DFT results

Compound	Case	Theory	r(Ge–H) (newly formed bond, product) [angstrom]
slab of Ge(111) whose top-layer atoms are each capped with one H	etch step (*Ge)SiH2Cl + H2O(g) → *GeH + SiH2Cl(OH)(g) (H2O breaking the last Si-Ge back bond), in-plane cell area of 1.25 nm²	r²SCAN+rVV10	1.54